[DFT-r2SCAN] wurtzite GaN in P63mc, P on N's site next to interstitial F, net spin 1 μB at charge +2 and 0 μB at charge +1, in a metastable form at charge +1 (remark: it has rearranged away from the named sites; one charge is never the lowest (negative U); such values missed their lab check): reorganization energy in charge state +2, from the optimized geometry of charge state +1 = 0.75 eV, electron–phonon coupling strength (Huang–Rhys factor) in charge state +2, from the geometry of charge state +1 = 26, effective harmonic phonon energy of the q = +2 potential energy curve in the +2/+1 configuration coordinate diagram = 24 meV, reorganization energy in charge state +1, from the optimized geometry of charge state +2 = 0.61 eV, electron–phonon coupling strength (Huang–Rhys factor) in charge state +1, from the geometry of charge state +2 = 21, effective harmonic phonon energy of the q = +1 potential energy curve in the +2/+1 configuration coordinate diagram = 25 meV
[HISS] alpha-quartz SiO2 in P3221, interstitial B, net spin 1 μB at charge 0 and 0 μB at charge -1, in a metastable form at charge 0 (remark: one charge is never the lowest (negative U); such values missed their lab check): reorganization energy in charge state 0, from the optimized geometry of charge state -1 = 1.61 eV, reorganization energy in charge state -1, from the optimized geometry of charge state 0 = 2.18 eV
[HISS] α-Al2O3 in R-3c, interstitial W, net spin 0 μB at charge +4 and 1 μB at charge +3 (remark: the same atoms are lower as another defect; a lower electronic state was found; one charge is never the lowest (negative U); the spin is unsure; it has rearranged away from the named sites; such values missed their lab check): reorganization energy in charge state +4, from the optimized geometry of charge state +3 = 1.27 eV, electron–phonon coupling strength (Huang–Rhys factor) in charge state +4, from the geometry of charge state +3 = 28, effective harmonic phonon energy of the q = +4 potential energy curve in the +4/+3 configuration coordinate diagram = 36 meV, reorganization energy in charge state +3, from the optimized geometry of charge state +4 = 1.24 eV, electron–phonon coupling strength (Huang–Rhys factor) in charge state +3, from the geometry of charge state +4 = 27, effective harmonic phonon energy of the q = +3 potential energy curve in the +4/+3 configuration coordinate diagram = 37 meV
[HISS] diamond cubic Si in Fd-3m, Au on Si's site next to Sn on Si's site, net spin 1 μB at charge 0 and 0 μB at charge -1 (remark: such values missed their lab check): reorganization energy in charge state 0, from the optimized geometry of charge state -1 = 0.16 eV, electron–phonon coupling strength (Huang–Rhys factor) in charge state 0, from the geometry of charge state -1 = 11, effective harmonic phonon energy of the q = 0 potential energy curve in the 0/-1 configuration coordinate diagram = 15 meV, reorganization energy in charge state -1, from the optimized geometry of charge state 0 = 0.15 eV, electron–phonon coupling strength (Huang–Rhys factor) in charge state -1, from the geometry of charge state 0 = 10, effective harmonic phonon energy of the q = -1 potential energy curve in the 0/-1 configuration coordinate diagram = 15 meV
[DFT-HSE06] wurtzite zinc oxide, point defect Mo(Zn), total magnetization (μB): 0 for q = +4, 1 for q = +3 (remark: an unsure charge correction; such values missed their lab check): reorganization energy in charge state +4, from the optimized geometry of charge state +3 = 1.03 eV, electron–phonon coupling strength (Huang–Rhys factor) in charge state +4, from the geometry of charge state +3 = 35, effective harmonic phonon energy of the q = +4 potential energy curve in the +4/+3 configuration coordinate diagram = 25 meV, reorganization energy in charge state +3, from the optimized geometry of charge state +4 = 1.16 eV, electron–phonon coupling strength (Huang–Rhys factor) in charge state +3, from the geometry of charge state +4 = 39, effective harmonic phonon energy of the q = +3 potential energy curve in the +4/+3 configuration coordinate diagram = 26 meV
[DFT-HSE06] β-silicon nitride, V(Si)–H(i) complex, spin state with total moment 0 μB for defect charge +1 and 1 μB for defect charge 0, metastable form of the defect at charge 0 (remark: the same atoms are lower as another defect; such values missed their lab check): reorganization energy in charge state +1, from the optimized geometry of charge state 0 = 1.42 eV, electron–phonon coupling strength (Huang–Rhys factor) in charge state +1, from the geometry of charge state 0 = 22, effective harmonic phonon energy of the q = +1 potential energy curve in the +1/0 configuration coordinate diagram = 61 meV, reorganization energy in charge state 0, from the optimized geometry of charge state +1 = 1.29 eV, electron–phonon coupling strength (Huang–Rhys factor) in charge state 0, from the geometry of charge state +1 = 18, effective harmonic phonon energy of the q = 0 potential energy curve in the +1/0 configuration coordinate diagram = 66 meV
[DD-r2SCAN] 4H-silicon carbide, Ti(Si)–H(i) complex, at the k site of Si, total magnetic moment 0 μ_B for q = +1 and 1 μ_B for q = 0 (remark: one charge is never the lowest (negative U); such values missed their lab check): reorganization energy in charge state +1, from the optimized geometry of charge state 0 = 0.68 eV, reorganization energy in charge state 0, from the optimized geometry of charge state +1 = 0.62 eV
[HISS] fluorite calcium fluoride, point defect F(i), total magnetization (μB): 0 for q = +1, 1 for q = 0 (remark: the spin is unsure; may be a broken-symmetry spin state; such values missed their lab check): reorganization energy in charge state +1, from the optimized geometry of charge state 0 = 1.98 eV, reorganization energy in charge state 0, from the optimized geometry of charge state +1 = 3.21 eV
[HISS] HfZrO4 in Pc, La on Hf's site, net spin 3 μB at charge +2 and 2 μB at charge +1 (remark: the same atoms are lower as another defect; the spin is unsure; such values missed their lab check): reorganization energy in charge state +2, from the optimized geometry of charge state +1 = 1.29 eV, electron–phonon coupling strength (Huang–Rhys factor) in charge state +2, from the geometry of charge state +1 = 39, effective harmonic phonon energy of the q = +2 potential energy curve in the +2/+1 configuration coordinate diagram = 28 meV, reorganization energy in charge state +1, from the optimized geometry of charge state +2 = 1.41 eV, electron–phonon coupling strength (Huang–Rhys factor) in charge state +1, from the geometry of charge state +2 = 41, effective harmonic phonon energy of the q = +1 potential energy curve in the +2/+1 configuration coordinate diagram = 30 meV
[DFT-HSE06] cubic diamond (carbon), N(C)–H(i) complex, total magnetization (μB): 1 for q = +1, 0 for q = 0 (remark: such values missed their lab check): reorganization energy in charge state +1, from the optimized geometry of charge state 0 = 0.49 eV, electron–phonon coupling strength (Huang–Rhys factor) in charge state +1, from the geometry of charge state 0 = 3.8, effective harmonic phonon energy of the q = +1 potential energy curve in the +1/0 configuration coordinate diagram = 129 meV, reorganization energy in charge state 0, from the optimized geometry of charge state +1 = 0.69 eV, electron–phonon coupling strength (Huang–Rhys factor) in charge state 0, from the geometry of charge state +1 = 5.0, effective harmonic phonon energy of the q = 0 potential energy curve in the +1/0 configuration coordinate diagram = 139 meV
[HISS] zinc blende SiGe, point defect Zn(Si), atomically ordered alloy, net magnetization 1 μB/cell (q = -1), 0 μB/cell (q = -2) (remark: from an extrapolated curve; such values missed their lab check): reorganization energy in charge state -1, from the optimized geometry of charge state -2 = 0.16 eV, electron–phonon coupling strength (Huang–Rhys factor) in charge state -1, from the geometry of charge state -2 = 8.2
[DFT-HSE06] monoclinic hafnium oxide in P2_1/c, W(Hf)–V(Hf) complex, total magnetization (μB): 1 for q = -1, 0 for q = -2 (remark: one charge is never the lowest (negative U); from an extrapolated curve; such values missed their lab check): reorganization energy in charge state -1, from the optimized geometry of charge state -2 = 1.44 eV, electron–phonon coupling strength (Huang–Rhys factor) in charge state -1, from the geometry of charge state -2 = 43
[DD-r2SCAN] wurtzite aluminum nitride in P6_3mc, point defect P(N), spin state with total moment 0 μB for defect charge +2 and 1 μB for defect charge +1, metastable form of the defect at charge +2 (remark: a lower electronic state was found; such values missed their lab check): reorganization energy in charge state +2, from the optimized geometry of charge state +1 = 1.14 eV, reorganization energy in charge state +1, from the optimized geometry of charge state +2 = 3.33 eV
[DFT-r2SCAN] zinc blende cadmium telluride in F-43m, point defect Ti(Cd), total magnetization (μB): 1 for q = +1, 2 for q = 0 (remark: such values missed their lab check): reorganization energy in charge state +1, from the optimized geometry of charge state 0 = 0.21 eV, electron–phonon coupling strength (Huang–Rhys factor) in charge state +1, from the geometry of charge state 0 = 14, effective harmonic phonon energy of the q = +1 potential energy curve in the +1/0 configuration coordinate diagram = 14 meV, reorganization energy in charge state 0, from the optimized geometry of charge state +1 = 0.21 eV, electron–phonon coupling strength (Huang–Rhys factor) in charge state 0, from the geometry of charge state +1 = 14, effective harmonic phonon energy of the q = 0 potential energy curve in the +1/0 configuration coordinate diagram = 14 meV
[DFT-HSE06] Cu2O (cuprous oxide) in Pn-3m, point defect N(O), total magnetization (μB): 1 for q = 0, 0 for q = -1 (remark: such values missed their lab check): reorganization energy in charge state 0, from the optimized geometry of charge state -1 = 0.08 eV, electron–phonon coupling strength (Huang–Rhys factor) in charge state 0, from the geometry of charge state -1 = 5.9, effective harmonic phonon energy of the q = 0 potential energy curve in the 0/-1 configuration coordinate diagram = 8 meV, reorganization energy in charge state -1, from the optimized geometry of charge state 0 = 0.08 eV, electron–phonon coupling strength (Huang–Rhys factor) in charge state -1, from the geometry of charge state 0 = 6.2, effective harmonic phonon energy of the q = -1 potential energy curve in the 0/-1 configuration coordinate diagram = 8 meV
[DFT-r2SCAN] hexagonal lanthanum oxide in P-3m1, point defect O(i), spin state with total moment 0 μB for defect charge 0 and 1 μB for defect charge -1, metastable form of the defect at charge -1 (remark: one charge is never the lowest (negative U); depends on the cell's size; from an extrapolated curve; such values missed their lab check): reorganization energy in charge state -1, from the optimized geometry of charge state 0 = 0.78 eV, electron–phonon coupling strength (Huang–Rhys factor) in charge state -1, from the geometry of charge state 0 = 24
[DD-r2SCAN] h-boron nitride in P6_3/mmc, point defect Al(B), total magnetization (μB): 0 for q = 0, 1 for q = -1 (remark: one charge is never the lowest (negative U); such values missed their lab check): reorganization energy in charge state 0, from the optimized geometry of charge state -1 = 2.06 eV
[HISS] diamond-cubic Ge in Fd-3m, In on Ge's site next to In on Ge's site, net spin 0 μB at charge 0 and 1 μB at charge -1 (remark: the pair isn't bound at some charges; such values missed their lab check): reorganization energy in charge state 0, from the optimized geometry of charge state -1 = 0.16 eV, electron–phonon coupling strength (Huang–Rhys factor) in charge state 0, from the geometry of charge state -1 = 11, effective harmonic phonon energy of the q = 0 potential energy curve in the 0/-1 configuration coordinate diagram = 14 meV, reorganization energy in charge state -1, from the optimized geometry of charge state 0 = 0.21 eV, electron–phonon coupling strength (Huang–Rhys factor) in charge state -1, from the geometry of charge state 0 = 12, effective harmonic phonon energy of the q = -1 potential energy curve in the 0/-1 configuration coordinate diagram = 18 meV
[DFT-HSE06] anatase titanium dioxide in I4_1/amd, point defect Sc(Ti), total magnetization (μB): 0 for q = +1, 1 for q = 0 (remark: the same atoms are lower as another defect; the spin is unsure; may be a broken-symmetry spin state; from an extrapolated curve; such values missed their lab check): reorganization energy in charge state +1, from the optimized geometry of charge state 0 = 1.14 eV, electron–phonon coupling strength (Huang–Rhys factor) in charge state +1, from the geometry of charge state 0 = 26
[DD-r2SCAN] MgO (magnesium oxide) in Fm-3m, point defect Au(Mg), total magnetization (μB): 2 for q = +1, 1 for q = 0 (remark: the spin is unsure; such values missed their lab check): reorganization energy in charge state +1, from the optimized geometry of charge state 0 = 1.35 eV, electron–phonon coupling strength (Huang–Rhys factor) in charge state +1, from the geometry of charge state 0 = 21, effective harmonic phonon energy of the q = +1 potential energy curve in the +1/0 configuration coordinate diagram = 57 meV, reorganization energy in charge state 0, from the optimized geometry of charge state +1 = 1.46 eV, electron–phonon coupling strength (Huang–Rhys factor) in charge state 0, from the geometry of charge state +1 = 22, effective harmonic phonon energy of the q = 0 potential energy curve in the +1/0 configuration coordinate diagram = 59 meV
[DFT-HSE06] monoclinic ZrO2 in P21/c, interstitial N, net spin 1 μB at charge +4 and 0 μB at charge +3, in a metastable form at charge +4 (remark: one charge is never the lowest (negative U); from an extrapolated curve; such values missed their lab check): reorganization energy in charge state +4, from the optimized geometry of charge state +3 = 1.03 eV, electron–phonon coupling strength (Huang–Rhys factor) in charge state +4, from the geometry of charge state +3 = 27
[DFT-HSE06] cubic scandium oxide in Ia-3, point defect V(O), total magnetization (μB): 0 for q = +2, 1 for q = +1 (remark: such values missed their lab check): reorganization energy in charge state +2, from the optimized geometry of charge state +1 = 1.14 eV, electron–phonon coupling strength (Huang–Rhys factor) in charge state +2, from the geometry of charge state +1 = 24, effective harmonic phonon energy of the q = +2 potential energy curve in the +2/+1 configuration coordinate diagram = 41 meV, reorganization energy in charge state +1, from the optimized geometry of charge state +2 = 1.14 eV, electron–phonon coupling strength (Huang–Rhys factor) in charge state +1, from the geometry of charge state +2 = 23, effective harmonic phonon energy of the q = +1 potential energy curve in the +2/+1 configuration coordinate diagram = 43 meV